{"compound": "NbMoSSe3", "space_group": "P3m1", "system": "neutral S vacancy, 24-atom cell", "method": "PBE+D3(BJ)", "mean outward shift of the defect site's first shell of neighbours [Å]": 0.154, "largest shift of a host atom [Å]": 0.276}
{"compound": "AgTa₂", "space_group": "No. 65", "system": "neutral vacant Ta site (14-fold site), 36-site supercell", "method": "r²SCAN", "mean outward shift of the defect site's first shell of neighbours [Å]": -0.053, "largest shift of a host atom [Å]": 0.270}
{"compound": "ordered W₀.₅Mo₀.₅S₂", "space_group": "No. 164", "system": "neutral vacant S site (site 3 of 4), 48-site supercell", "method": "PBE+D3(BJ)", "mean outward shift of the defect site's first shell of neighbours [Å]": -0.030, "largest shift of a host atom [Å]": 0.041}
{"compound": "SiO2", "space_group": "P3121", "system": "neutral Si vacancy, 27-atom cell", "method": "LDA", "mean outward shift of the defect site's first shell of neighbours [Å]": -0.192, "largest shift of a host atom [Å]": 0.696}
{"compound": "ordered Ge₀.₅Si₀.₅O₂", "space_group": "No. 4", "system": "neutral vacant Si site, 24-site supercell", "method": "GGA-PBEsol", "mean outward shift of the defect site's first shell of neighbours [Å]": -0.253, "largest shift of a host atom [Å]": 0.636}
{"compound": "ordered AlAs₀.₅Sb₀.₅", "space_group": "No. 160", "system": "neutral As-on-Sb antisite defect, 28-site supercell", "method": "GGA-PBE", "mean outward shift of the defect site's first shell of neighbours [Å]": -0.146, "largest shift of a host atom [Å]": 0.148}
{"compound": "C₂SiTi", "space_group": "No. 156", "system": "neutral vacant C site (next to 1 Si and 3 Ti), 36-site supercell", "method": "GGA-PBEsol", "mean outward shift of the defect site's first shell of neighbours [Å]": -0.143, "largest shift of a host atom [Å]": 0.206}
{"compound": "ordered Ge₀.₇Si₀.₃", "space_group": "No. 8", "system": "neutral Ge-on-Si antisite defect (site 3 of 3), 30-site supercell", "method": "GGA-PBEsol", "mean outward shift of the defect site's first shell of neighbours [Å]": 0.040, "largest shift of a host atom [Å]": 0.042}
{"compound": "Al₅Ni₃", "space_group": "No. 12", "system": "neutral vacant Ni site (site 1 of 2), 32-site supercell", "method": "GGA-PBEsol", "mean outward shift of the defect site's first shell of neighbours [Å]": 0.008, "largest shift of a host atom [Å]": 0.109}
{"compound": "hcp rhenium", "system": "neutral lattice vacancy, 48-site supercell", "method": "r²SCAN", "mean outward shift of the defect site's first shell of neighbours [Å]": -0.029, "largest shift of a host atom [Å]": 0.050}
{"compound": "EuGe2-type calcium disilicide", "system": "neutral vacant Si site, 27-site supercell", "method": "GGA-PBEsol", "mean outward shift of the defect site's first shell of neighbours [Å]": -0.478, "largest shift of a host atom [Å]": 0.488}
{"compound": "ordered GaSe₀.₅S₀.₅", "space_group": "No. 187", "system": "neutral S-on-Se antisite defect, 32-site supercell", "method": "PBE+D3(BJ)", "mean outward shift of the defect site's first shell of neighbours [Å]": -0.031, "largest shift of a host atom [Å]": 0.031}
{"compound": "anti-Ruddlesden-Popper Ca4Sb2O", "space_group": "I4/mmm", "system": "neutral O vacancy, 35-atom cell", "method": "r²SCAN", "mean outward shift of the defect site's first shell of neighbours [Å]": 0.058, "largest shift of a host atom [Å]": 0.133}
{"compound": "cristobalite-type germanium dioxide", "space_group": "No. 92", "system": "neutral vacant Ge site, 24-site supercell", "method": "GGA-PBEsol", "mean outward shift of the defect site's first shell of neighbours [Å]": -0.394, "largest shift of a host atom [Å]": 0.727}
{"compound": "SiGe", "space_group": "Pm", "system": "neutral Si-on-Ge antisite (site 8 of 8), 32-atom cell", "method": "GGA-PBE", "mean outward shift of the defect site's first shell of neighbours [Å]": -0.039, "largest shift of a host atom [Å]": 0.048}
{"compound": "NbSi₄Ti", "space_group": "No. 38", "system": "neutral vacant Si site (site 2 of 4), 30-site supercell", "method": "GGA-PBE", "mean outward shift of the defect site's first shell of neighbours [Å]": -0.062, "largest shift of a host atom [Å]": 0.275}
{"compound": "orthorhombic antimony selenide", "system": "neutral vacant Se site (2-fold site), 40-site supercell", "method": "r2SCAN+D3(BJ)", "mean outward shift of the defect site's first shell of neighbours [Å]": -0.180, "largest shift of a host atom [Å]": 0.185}
{"compound": "AlCNbW", "space_group": "No. 186", "system": "neutral vacant W site, 32-site supercell", "method": "r²SCAN", "mean outward shift of the defect site's first shell of neighbours [Å]": -0.034, "largest shift of a host atom [Å]": 0.081}
{"compound": "ordered Ta₀.₅Nb₀.₅Al₃", "space_group": "No. 65", "system": "neutral Ta-on-Al antisite defect (site 2 of 3), 32-site supercell", "method": "GGA-PBEsol", "mean outward shift of the defect site's first shell of neighbours [Å]": 0.001, "largest shift of a host atom [Å]": 0.045}
{"compound": "rocksalt lithium bromide", "system": "neutral Br-on-Li antisite defect, 54-site supercell", "method": "GGA-PBE", "mean outward shift of the defect site's first shell of neighbours [Å]": 0.230, "largest shift of a host atom [Å]": 0.454}
{"compound": "cristobalite-type boron phosphate", "space_group": "No. 82", "system": "neutral vacant B site, 30-site supercell", "method": "GGA-PBEsol", "mean outward shift of the defect site's first shell of neighbours [Å]": 0.064, "largest shift of a host atom [Å]": 0.223}
{"compound": "ordered HfSe₁.₅Te₀.₅", "space_group": "No. 11", "system": "neutral vacant Hf site (next to 6 Se), 24-site supercell", "method": "PBE+D3(BJ)", "mean outward shift of the defect site's first shell of neighbours [Å]": -0.280, "largest shift of a host atom [Å]": 1.858}
{"compound": "Ti2CN", "space_group": "R-3m", "system": "neutral Ti vacancy, 28-atom cell", "method": "GGA-PBE", "mean outward shift of the defect site's first shell of neighbours [Å]": 0.079, "largest shift of a host atom [Å]": 0.100}
{"compound": "AlNb₂TaW₄", "space_group": "No. 123", "system": "neutral Ta-on-W antisite defect, 32-site supercell", "method": "r²SCAN", "remark": "doubtful: the result may have an error that comes from the set-up or the analysis", "mean outward shift of the defect site's first shell of neighbours [Å]": 0.013}
{"compound": "ordered In₀.₁₂₅Ga₀.₅Al₀.₃₇₅Sb₀.₇₅As₀.₂₅", "space_group": "No. 6", "system": "neutral vacant Sb site (site 6 of 6), 32-site supercell", "method": "GGA-PBEsol", "mean outward shift of the defect site's first shell of neighbours [Å]": -0.260, "largest shift of a host atom [Å]": 0.772}
{"compound": "w-boron nitride", "space_group": "No. 186", "system": "neutral vacant N site, 36-site supercell", "method": "GGA-PBEsol", "mean outward shift of the defect site's first shell of neighbours [Å]": 0.033, "largest shift of a host atom [Å]": 0.091}
{"compound": "6R-tantalum disulfide", "space_group": "No. 160", "system": "neutral vacant S site (site 3 of 4), 24-site supercell", "method": "r2SCAN+rVV10", "mean outward shift of the defect site's first shell of neighbours [Å]": -0.046, "largest shift of a host atom [Å]": 0.078}
{"compound": "ordered Ga₀.₅Al₀.₅P", "space_group": "No. 156", "system": "neutral vacant P site (site 6 of 6), 36-site supercell", "method": "GGA-PBEsol", "mean outward shift of the defect site's first shell of neighbours [Å]": -0.224, "largest shift of a host atom [Å]": 0.306}
{"compound": "TaNb3Se8", "space_group": "P2/m", "system": "neutral Se vacancy (site 2 of 4), 24-atom cell", "method": "r²SCAN", "mean outward shift of the defect site's first shell of neighbours [Å]": 0.347, "largest shift of a host atom [Å]": 0.411}
{"compound": "Hf₂N₃Zr₂", "space_group": "No. 160", "system": "neutral vacant Zr site (3-fold site), (0001) biaxial strain ε = -0.8% (indexed on the ordered crystal's axes), 28 atoms per cell", "method": "GGA-PBE", "mean outward shift of the defect site's first shell of neighbours [Å]": 0.051, "largest shift of a host atom [Å]": 0.111}
{"compound": "ordered W₀.₃₇₅Mo₀.₆₂₅N", "space_group": "No. 6", "system": "neutral W-on-Mo antisite defect (site 2 of 5), 32-site supercell", "method": "r²SCAN", "mean outward shift of the defect site's first shell of neighbours [Å]": -0.011, "largest shift of a host atom [Å]": 0.013}
{"compound": "Na4Li2MnCl8", "space_group": "I4/mmm", "system": "neutral Na-on-Li antisite, 30-atom cell", "method": "GGA-PBE", "mean outward shift of the defect site's first shell of neighbours [Å]": 0.103, "largest shift of a host atom [Å]": 0.141}